Within WC, CaCdO2 (R-3m) (remark: doubtful: it includes the strain energy of another functional's geometry) is found to have an enthalpy of formation of -2.1 eV per atom.
Within optPBE-vdW, HgCP2 (P21/c) is found to have an enthalpy of formation of 0.6 eV per atom.
Within DFT (PBEsol), Pb$_2$CaBiBr$_2$Cl (P4/mmm, No. 123) is found to have an enthalpy of formation of -0.9 eV per atom.
Within r2SCAN meta-GGA, Au$_2$InPd$_2$Sb (P-4m2, No. 115) is found to have an enthalpy of formation of -0.2 eV per atom.
LaMgSi (I4$_1$md, No. 109) was studied in DFT (PBEsol), where its enthalpy of formation equals -0.4 eV per atom.
CuInNO (Pmc2$_1$, No. 26) was studied in r2SCAN meta-GGA, where its enthalpy of formation equals -0.3 eV per atom.
Within DFT (PBEsol), CsBrF$_2$ (R-3m, No. 166) is found to have an enthalpy of formation of -1.9 eV per atom.
Within DFT-LDA, CsRbTe (F-43m) is found to have an enthalpy of formation of -1.1 eV per atom.
Within PET-OMat-S (machine-learned potential), HfTiC (Pmn2$_1$, No. 31) is found to have an enthalpy of formation of -0.6 eV per atom.
Within revTPSS, SrAg$_2$Se$_2$ (P-3m1, No. 164) is found to have an enthalpy of formation of -0.9 eV per atom.
Ta$_3$Mo$_5$ (P4mm, No. 99) was studied in AM05 (remark: doubtful: it includes the strain energy of another functional's geometry), where its enthalpy of formation equals -0.1 eV per atom.
HfNi$_2$Si$_3$ (P-4m2, No. 115) was studied in DFT (PBEsol), where its enthalpy of formation equals -0.5 eV per atom.
ScLiSTe (R-3m, No. 166) was studied in PET-OMat-S (machine-learned potential), where its enthalpy of formation equals -1.4 eV per atom.
Within PET-MAD-S 1.6 (machine-learned potential), LiGeF$_3$ (R3m, No. 160) is found to have an enthalpy of formation of -2.6 eV per atom.
Within DFT (PBEsol), HfPd$_5$ (Cmmm, No. 65) is found to have an enthalpy of formation of -0.6 eV per atom.
K$_2$AlH$_5$ (P4/mmm, No. 123) was studied in vdW-DF3-opt1, where its enthalpy of formation equals -0.3 eV per atom.
Within DFT-LDA, Ta$_2$RuNiSn$_2$ (I-42d, No. 122) (remark: doubtful: it includes the strain energy of another functional's geometry) is found to have an enthalpy of formation of -0.3 eV per atom.
Within HSE06 hybrid DFT, BaAg$_2$SiS$_2$Te$_2$ (C2, No. 5) is found to have an enthalpy of formation of -0.8 eV per atom.
Within r2SCAN meta-GGA, Rb$_2$S (P4$_2$/mnm, No. 136) is found to have an enthalpy of formation of -1.1 eV per atom. In the lab, Rb2S (Fm-3m) shows a formation enthalpy of -361 kJ/mol (298 K).
Within DFT-LDA, tetragonal HfVPd2Si4 (P4/mmm) is found to have an enthalpy of formation of -0.5 eV per atom.
ordered Sn$_{0.5}$Ge$_{0.5}$Se$_2$ (C2/m, No. 12) was studied in rVV10, where its enthalpy of formation equals -0.2 eV per atom.
Within PET-OMat-S (machine-learned potential), CaLaNi$_2$As$_2$ (P-3m1, No. 164) is found to have an enthalpy of formation of -1.0 eV per atom.
Cd3ZnSeTe3 (R3m) was studied in DFT (PBEsol), where its enthalpy of formation equals -0.4 eV per atom.
Within r2SCAN+SOC, Ga6P3NSb2 (Cm) (remark: doubtful: it includes the strain energy of another functional's geometry) is found to have an enthalpy of formation of -0.2 eV per atom.
Within RPA@r2SCAN, V$_2$Cr$_2$Mo (Amm2, No. 38) is found to have an enthalpy of formation of -0.1 eV per atom.
Within SCAN, YCu$_3$Ga$_2$ (Cmmm, No. 65) (remark: doubtful: it includes the strain energy of another functional's geometry) is found to have an enthalpy of formation of -0.5 eV per atom.
Within DFT (PBEsol), NbVC (P21/m) is found to have an enthalpy of formation of -0.5 eV per atom.
LiLaNBr (R3m, No. 160) was studied in PBEsol+D3(BJ) (remark: doubtful: it includes the strain energy of another functional's geometry), where its enthalpy of formation equals -1.5 eV per atom.
Within mBEEF, NbPdSi (P63/mmc) is found to have an enthalpy of formation of -0.5 eV per atom.
MgZrO$_3$ (R-3c, No. 167) was studied in r2SCAN meta-GGA, where its enthalpy of formation equals -3.3 eV per atom.
Within r2SCAN meta-GGA, NdGeBi (Cmcm, No. 63) is found to have an enthalpy of formation of -0.7 eV per atom.
Within DFT (PBEsol), CaNi$_4$S$_4$O$_4$ (C2/m, No. 12) is found to have an enthalpy of formation of -0.8 eV per atom.